* methyl-functionalized amorphous SiO2 (model of SiOCH) with 2.8 Si-CH3/nm² and 1.4 OH/nm², (1-ethyl-1,4-cyclohexadiene)(ethylbenzene)ruthenium adsorbed on a full inhibitor layer of butylphosphonic acid (bound by BuPO3H2 + OH* → PC4H10O3* + H2O; 0.7 per nm²), lateral cell area 1.45 nm², under 10 Pa of gas: transition-state theory on rev-vdW-DF2//r²SCAN+rVV10 (remark: not checked against measurements; one patch of a glass that a learned potential made; the slab may have a lower form; with estimated vibrations) log10 of the equilibrium fractional coverage by the intact molecule, ignoring reactions (250 °C) -7.9
* CH3OH* → CH2OH* + H* on W(110): RPBE//rev-vdW-DF2 (remark: not checked against measurements) reaction energy (each species adsorbed separately) -0.35 eV